DFT results

[GLLB-SC] Al2Ga5InN8 (I-4m2, No. 119), +1% biaxial (001) strain at constant perpendicular cell length: electron effective mass m* = 0.20 mₑ
[GGA-PBE] Al2O6SrTi (P-3m1, No. 164), lattice parameters set to SrAl2HfO6 values (remark: doubtful): electron effective mass m* = 4.45 mₑ
[GGA-PBE] InN4ScY2 (P2/m, No. 10): electron effective mass m* = 0.28 mₑ
[GFN1-xTB (tight binding)] N4Si2Zr (R3m, No. 160) (remark: doubtful: it relaxed to a cell whose proportions differ from the given one's by over 8%): electron effective mass m* = 2.35 mₑ
[PBE+D3(BJ)] WSSe (P-3m1), -1% biaxial strain in the (0001) plane (remark: doubtful: the gap is so narrow that the bands may be inverted): electron effective mass m* = 0.63 mₑ
[GGA-PBEsol] Cd2F6Hg (P-3m1, No. 164): electron effective mass m* = 0.37 mₑ
[RPBE] AgHF2 (silver hydrogen fluoride) (R-3m, No. 166): electron effective mass m* = 0.61 mₑ
[r²SCAN] O5Sn2Zn3 (Imm2, No. 44): electron effective mass m* = 0.47 mₑ
[r²SCAN] O16Si3Sn9 (C222, No. 21), (001) in-plane biaxial strain of -1.5%: electron effective mass m* = 0.48 mₑ
[GGA-PBEsol] cinnabar-type mercuric selenide: electron effective mass m* = 1.18 mₑ [measured: HgSe (F-43m): electron mass 0.03 m_e (density-of-states)]
[LDA] BrInLiP (R3m, No. 160): electron effective mass m* = 0.41 mₑ
[GGA-PBEsol] CdS2Zn (P3m1, No. 156), under uniaxial strain of +1% in the [0001] direction: electron effective mass m* = 0.14 mₑ
[PBE+D3(BJ)] SiSSe (P3m1), on the lattice of GeSSe: electron effective mass m* = 0.35 mₑ
[r²SCAN] InF3 (Pm-3m), -3.6% biaxial strain in the (001) plane, other dimensions held: electron effective mass m* = 0.45 mₑ
[revPBE+D3(BJ)] AgAl3Cu2O6 (C2/m, No. 12), -1.5% biaxial (001) strain at constant perpendicular cell length: electron effective mass m* = 0.65 mₑ
[GGA-PBEsol] Cd2SSe (Cm, No. 8): electron effective mass m* = 0.08 mₑ
[GGA-PBE] HfO6Pb2Zr (Fm-3m, No. 225): electron effective mass m* = 0.28 mₑ
[r²SCAN] α-GaPO4 (P3121): electron effective mass m* = 0.50 mₑ
[GGA-PBE] GeO4Si (Fmmm, No. 69), at 12 gigapascals: electron effective mass m* = 0.57 mₑ
[PBE+D3(BJ)] S9SeZr5 (P3m1, No. 156): electron effective mass m* = 0.57 mₑ
[GGA-PBE] C10Ge7SiSn2 (C2, No. 5): electron effective mass m* = 0.35 mₑ
[vdW-DF-cx] GeS7SbY3 (P3m1, No. 156): electron effective mass m* = 0.39 mₑ
[GGA-PBEsol] Ge3N4 (germanium(IV) nitride) (I-43d, No. 220), under uniaxial strain of -2.4% in the [110] direction: electron effective mass m* = 0.22 mₑ
[PBEsol+D3(BJ)] alpha-SnCN2H5I3 (Amm2), +3% uniaxial strain along [010]: electron effective mass m* = 0.19 mₑ
[LDA] GeO2 (germania) (Cc, No. 9), (001) in-plane biaxial strain of +1.5%: electron effective mass m* = 0.52 mₑ
[GGA-PBEsol] HgPbTe2 (P3m1, No. 156): electron effective mass m* = 0.09 mₑ
[LDA] 2H-silicon carbide (P6_3mc, No. 186), shear strain of +2.25% between the [1-100] and [0001] directions: electron effective mass m* = 0.36 mₑ [measured: unstrained SiC (α, wurtzite, P63mc): electron mass 0.6 m_e]
[GGA-PBE] Sn2PtS5Se (Cm), +3% biaxial strain in the (100) plane, other dimensions held (remark: doubtful: the k-points may have missed a band edge, or a crossing of bands): electron effective mass m* = 1.20 mₑ
[optB88-vdW] AgF4Lu (R-3m, No. 166): electron effective mass m* = 0.57 mₑ
[GGA-PBEsol] As2FePdSe2 (P2_1, No. 4), at 10 gigapascals: electron effective mass m* = 1.07 mₑ
[PBEsol+D3(BJ)] Ge3Sn2SiN8 (Pm), +3% uniaxial strain along [100], other dimensions held: electron effective mass m* = 0.21 mₑ
[r²SCAN] GeHfO8Sn2 (Cmm2, No. 35): electron effective mass m* = 0.31 mₑ